crystal, symmetry, case, method, remark, result
L12 Fe3Pt, Pm-3m, "point defect Bi_{Pt}, substitution level 1/8", PBEsol+DMFT, -, largest local d moment surviving at long times in the paramagnet 1.898 μB; maximum equal-time d-shell moment 2.452 μB
Co2Ni2Cu3, Cm, -, PBEsol+DMFT, -, largest local d moment surviving at long times in the paramagnet 0.790 μB; maximum equal-time d-shell moment 1.606 μB; mass enhancement factor 2.129
CoAs2O6(11-20) surface, P-31m, 4.8 Å thin film, PBEsol+DMFT, not the ground state, largest local d moment surviving at long times in the paramagnet 2.935 μB; maximum equal-time d-shell moment 2.950 μB
ScCoP, P31m, "point defect V_{P}^0 (next to 6 Co and 3 Sc), supercell of 27 atoms", PBEsol+DMFT, -, largest local d moment surviving at long times in the paramagnet 0.513 μB; maximum equal-time d-shell moment 1.465 μB
V2NAs, P6_3/mmc, "point defect Sn_{V}, substitution level 1/16", PBEsol+DMFT, -, largest local d moment surviving at long times in the paramagnet 0.475 μB; maximum equal-time d-shell moment 1.897 μB
TiPt8, I4/mmm, "point defect Li_{Pt} (next to 11 Pt and 1 Ti), 6.25% Li doping", PBEsol+DMFT, -, largest local d moment surviving at long times in the paramagnet 0.066 μB; maximum equal-time d-shell moment 1.543 μB
TiMn2Sb, Fm-3m, -, PBEsol+DMFT, -, largest local d moment surviving at long times in the paramagnet 0.507 μB; maximum equal-time d-shell moment 1.958 μB
FeAl2B2, P4/mbm, -, PBEsol+DMFT, -, largest local d moment surviving at long times in the paramagnet 0.252 μB; maximum equal-time d-shell moment 1.636 μB
Ti2N2O, Cmc2_1, -, PBEsol+DMFT, -, largest local d moment surviving at long times in the paramagnet 0.039 μB; maximum equal-time d-shell moment 1.325 μB
GdCoC, P4_2/mmc, -, PBEsol+DMFT, -, largest local d moment surviving at long times in the paramagnet 0.653 μB; maximum equal-time d-shell moment 1.534 μB
CoNi3Pt4, I4/mmm, -, PBEsol+DMFT, -, largest local d moment surviving at long times in the paramagnet 1.334 μB; maximum equal-time d-shell moment 1.818 μB; mass enhancement factor 2.042
ZrMoO4(110) surface, I4_1/amd, 8.8 Å thin film, PBEsol+DMFT, -, largest local d moment surviving at long times in the paramagnet 1.868 μB; maximum equal-time d-shell moment 2.193 μB
Mn6Ga5, P6_3/mmc, -, PBEsol+DMFT, -, largest local d moment surviving at long times in the paramagnet 2.076 μB; maximum equal-time d-shell moment 2.733 μB
Sc2MoGa5(100) surface, I4mm, 6.1 Å thin film, PBEsol+DMFT, -, largest local d moment surviving at long times in the paramagnet 0.251 μB; maximum equal-time d-shell moment 1.819 μB; mass enhancement factor 1.069
Cd4MnS5, I-4, -, PBEsol+DMFT, -, largest local d moment surviving at long times in the paramagnet 4.801 μB; maximum equal-time d-shell moment 4.822 μB
Ni2GeO4, Fd-3m, "point defect Se_{Ni}, 12.5% Se doping", PBEsol+DMFT, -, largest local d moment surviving at long times in the paramagnet 1.886 μB; maximum equal-time d-shell moment 1.918 μB
MoAgCl6, R-3, "point defect Nb_{Mo}, substitution level 1/4", PBEsol+DMFT, -, largest local d moment surviving at long times in the paramagnet 0.981 μB; maximum equal-time d-shell moment 1.886 μB
Cr2ZrS4, -, "(001) film, roughly 11 angstroms thick, using the ordered phase's crystallographic axes, outermost sulfur atoms replaced by oxygen", PBEsol+DMFT, -, largest local d moment surviving at long times in the paramagnet 3.521 μB; maximum equal-time d-shell moment 3.734 μB
Fe2Au4Pd3, C2/m, -, PBEsol+DMFT, -, largest local d moment surviving at long times in the paramagnet 2.875 μB; maximum equal-time d-shell moment 2.965 μB
ScFe6Sn6, P6/mmm, "point defect Bi_{Sn} (site 3 of 3), substitution level 1/18", PBEsol+DMFT, -, largest local d moment surviving at long times in the paramagnet 1.520 μB; maximum equal-time d-shell moment 2.166 μB
Cr4ZnC2P, P-6m2, "Cd substituting for Zn, 1 in 4", PBEsol+DMFT, -, largest local d moment surviving at long times in the paramagnet 0.572 μB; maximum equal-time d-shell moment 2.067 μB
Mn6Co5Ni(001) surface, Immm, 6.0 Å thin film, PBEsol+DMFT, -, largest local d moment surviving at long times in the paramagnet 3.669 μB; maximum equal-time d-shell moment 3.797 μB
MoRuGe(11-20) surface, P-6m2, 4.2 Å thin film, PBEsol+DMFT, -, largest local d moment surviving at long times in the paramagnet 0.193 μB; maximum equal-time d-shell moment 1.824 μB; mass enhancement factor 1.164
FeSeS, P2_1/c, -, PBEsol+DMFT, -, largest local d moment surviving at long times in the paramagnet 0.017 μB; maximum equal-time d-shell moment 1.460 μB
Ba2TiFeO6, Fm-3m, "point defect Mo_{Ti}, substitution level 1/4", PBEsol+DMFT, -, largest local d moment surviving at long times in the paramagnet 4.395 μB; maximum equal-time d-shell moment 4.463 μB
Sc3PdGa2, P4/mmm, "(101) surface, 12.6 Å film", PBEsol+DMFT, -, largest local d moment surviving at long times in the paramagnet 0.009 μB; maximum equal-time d-shell moment 0.762 μB; mass enhancement factor 1.001
TiIr2In, I4/mmm, -, PBEsol+DMFT, -, largest local d moment surviving at long times in the paramagnet 0.091 μB; maximum equal-time d-shell moment 1.513 μB
Mn2SnS4, Cmmm, "Br substituting for S (5-fold site), 1 in 16", PBEsol+DMFT, -, largest local d moment surviving at long times in the paramagnet 4.796 μB; maximum equal-time d-shell moment 4.817 μB
TiMnCoGe(110) surface, F-43m, 4.1 Å thin film, PBEsol+DMFT, -, largest local d moment surviving at long times in the paramagnet 2.024 μB; maximum equal-time d-shell moment 2.675 μB
Na2MnH6, Fm-3m, -, PBEsol+DMFT, -, largest local d moment surviving at long times in the paramagnet 3.238 μB; maximum equal-time d-shell moment 3.395 μB
CoAu5In4, Cm, -, PBEsol+DMFT, -, largest local d moment surviving at long times in the paramagnet 0.559 μB; maximum equal-time d-shell moment 1.473 μB; mass enhancement factor 1.448
Fe2Pt4Ni3, C2/m, -, PBEsol+DMFT, -, largest local d moment surviving at long times in the paramagnet 2.672 μB; maximum equal-time d-shell moment 2.872 μB